Simulation summary

Task: estimate the r2SCAN+rVV10 result for the band of the bend of OH bonded to Si (mixed with the motion of the slab's own bonds; Si-O stretch of OH bonded to Si; the higher in wavenumber of 2 such; 3 modes per cell) at the reacting site before the step O-H* + HfCl4 → O-HfCl3* + HCl on α-cristobalite SiO2(101) with a single-silanol density of 4.9 nm⁻² (in-plane cell area of 1.6 nm²) (remark: not checked against measurements).
Answer: IR band intensity per simulation cell (electric field along the surface normal) 6.6 km/mol

Task: estimate the DFT (PBEsol) result for the band of the symmetric B-Cl stretch of Cl bonded to B (mixed with the motion of the slab's own bonds; Si-B stretch of B bonded to two Cl and Si; one mode per cell) at the reacting site after the step BCl3(g) → BCl2* + Cl* (at the two atoms of one dimer (bare Si and bare Si)) on Si(001)-2×1 with adsorbed H on all spectator sites (in-plane cell area of 2.4 nm²) (remark: not checked against measurements; the product may have lower forms).
Answer: IR band intensity per simulation cell (electric field along the surface normal) 1.1 km/mol

Q: What does rev-vdW-DF2 give for the band of the free N-H stretch of hydrogen-bonded NH2 bonded to Hf and Si (one mode per cell) at the reacting site after the step N-H* + Hf(OMe)4 → N-Hf(OMe)3* + MeOH on β-Si3N4(0001) functionalized with NH2 at 6.0/nm² and NH at 6.0/nm² (in-plane cell area of 1.5 nm²) (remark: not checked against measurements; the product may have lower forms)?
A: The IR band intensity per simulation cell (electric field along the surface normal) is 0.4 km/mol.